DFT results

MACE-MPA-0 (machine-learned potential) run on MoReS7SeW2, sheet finished: enthalpy of formation = -0.7 eV atom⁻¹
PW91 run on Sc2Se3 (Pnma, #62), (010)-oriented surface, 3.8 Å thick film finished: theoretical energy band gap = 2.1 eV [experiment: bulk Sc2Se3 (Fddd): band gap 2.13 eV]
HSE03 run on MgO2Zn (P3m1, #156), (11-20)-oriented surface, 8.2 Å thick film finished: electron affinity = 3.2 eV
PW91 run on Rb2MnS2 (Ibam), Bi substituting for Mn, 1 in 6 (remark: not the ground state; doubtful: it includes the strain energy of another functional's geometry) finished: energy of substitution = 2.2 eV